| Crystal | Space group | System | Functional | Remark | IP [eV] |
|---|---|---|---|---|---|
| CaTiSe2 | R-3m | (10-14) surface | DFT (r2SCAN) | - | 3.2 |
| NiTa2O6 (110) surface | P42/mnm | - | r2SCAN+U | - | 7.4 |
| MgAl2GeN4 | I-42m | (102) surface | DFT-PBEsol | - | 5.1 |
| CuHg2GaS4 (010) surface | Cm | - | DFT (r2SCAN) | - | 5.1 |
| CuAlSnS4 (110) surface | P4122 | - | r2SCAN+rVV10 | - | 5.5 |
| CuCdAlTe3 (110) surface | I-42d | - | r2SCAN+rVV10 | - | 5.1 |
| YRhO3 (121) surface | Pnma | - | DFT-PBEsol | - | 4.9 |
| Ca2MgGe2O7 (101) surface | P-421m | - | DFT (r2SCAN) | - | 6.1 |
| BiSbOS2 (001) surface | P4/nmm | - | r2SCAN+D4 | - | 4.8 |
| β-VTeO4 (100) surface | - | - | DFT (r2SCAN) | - | 6.0 |
| AlSiCN | P3m1 | (11-20) surface | DFT-PBEsol | - | 5.3 |
| Nd4PdO7 (100) surface | P-1 | - | DFT (r2SCAN) | 4f levels left out | 4.9 |
| Mg2SeS | P-4m2 | (112) surface | r2SCAN+rVV10 | - | 6.5 |
| CaTiGeO5 | C2/c | (100) surface | DFT (r2SCAN) | - | 6.9 |
| ordered AlSb0.5P0.5 (110) surface | I-42d | - | r2SCAN+rVV10 | - | 5.5 |
| BaGa2B2O7 | Cmcm | (110) surface | DFT (r2SCAN) | - | 6.6 |